- Sr4W3S7 (space group Fm-3m, no. 225), neutral S monovacancy (V_{S}): r2SCAN change in net spin moment caused by a single vacancy 0.00 μ_B
- Ti4CuAu3 (space group P4mm, no. 99), neutral Cu monovacancy (V_{Cu}): r2SCAN change in net spin moment caused by a single vacancy 0.00 μ_B
- double perovskite La2NiIrO6, neutral O monovacancy (V_{O}): r2SCAN+U change in net spin moment caused by a single vacancy 0.00 μ_B
- Zn20BeS20 (space group P1, no. 1), neutral Zn monovacancy (V_{Zn}): r2SCAN change in net spin moment caused by a single vacancy 0.00 μ_B